DFT results

amorphous HfO2 with 6.7×10¹⁴ OH/cm², reaction O-H* + Hf(NMe2)4 → O-Hf(NMe2)3* + HNMe2 (Hf(NMe2)4 = tetrakis(dimethylamido)hafnium) at a full inhibitor layer of pinacolborane (bound by HBpin + H* → BC6H12O2* + H2; 3.3 per nm²), less one molecule per cell,, lateral cell area: 1.19 nm²; optB88-vdW//r2SCAN+rVV10 (remark: not checked against measurements; a surface atom is drawn up, over an unknown barrier; one patch of a glass that a learned potential made); reaction energy with the products still adsorbed, referenced to the separated reactants: 0.84 eV
chlorine-functionalized SiO2(101) in the α-cristobalite phase with 4.9 Cl per nm², reaction MoOCl4 → MoOCl4* (with its Mo=O added across a bond of the surface's Si, which opens), lateral cell area: 1.63 nm²; rev-vdW-DF2//r2SCAN+rVV10 (remark: not checked against measurements); reaction energy with the products still adsorbed, referenced to the separated reactants: 1.63 eV